Computed values

r2SCAN+rVV10 predicts that HCl-treated amorphous Al2O3 (bare before treatment, 2.7 HCl/nm² adsorbed) (1.11 nm² cell) (remark: a rebuilt layer, which a real surface needn't reach; from a provisional projection; one patch of a glass that a learned potential made) has a back-bond strength as mean ICOHP before modification, O–Al bonds that stay intact at surface O bonding to 1 added H of -7.50 eV and a back-bond strength as mean ICOHP after modification, intact O–Al bonds of surface O bonded to 1 added H of -5.46 eV.